compound & space group & functional & remark & result \\
\hline
monoclinic HgCd$_4$S$_4$Te & Cm & r²SCAN & doubtful & hole mass (harmonic mean over directions) 0.514 m_e \\
monoclinic Ni$_8$Pt$_2$FeMn & C2/m & GGA-PBEsol & - & volume 11.5 Å³/atom \\